{"formula": "interstitial C near the interface of SiO2 on the polar faces of 4H-SiC", "case": "2.2 Å into the amorphous SiO2 from interface 2, the C face, (000-1), of 4H-SiC against SiO2, bonded to 2 O + 1 Si at charge +2, bonded to 1 O + 2 Si at charge -2", "xc": "TASK", "remark": "one site in one model; one charge is only metastable; includes a wider rearrangement of the stack; the same calculation in HSE06 missed its lab check", "(+2/+1) charge transition level above the VBM of 4H-SiC [eV]": -0.08, "(0/-1) charge transition level above the VBM of 4H-SiC [eV]": 3.16}
{"formula": "interstitial H near the interface of Al2O3 on 4H-SiC(0001)", "case": "2.0 Å into the amorphous Al2O3 from interface 1, the Si face, (0001), of 4H-SiC against Al2O3, bonded to 1 O at charge +1, bonded to 2 Al at charge -1", "xc": "TASK", "remark": "one site in one model; the same calculation in HSE06 missed its lab check", "(+1/-1) charge transition level above the VBM of 4H-SiC [eV]": 2.05}